First-principles data

HSE06 predicts that Br₃Cl₃Cs₂Pu (P1, no. 1) (remark: doubtful: it includes the strain energy of another functional's geometry) has an energy of mixing from Cs2PuCl6 and Cs2PuBr6 in the P-3m1 structure of 2.444 meV/atom.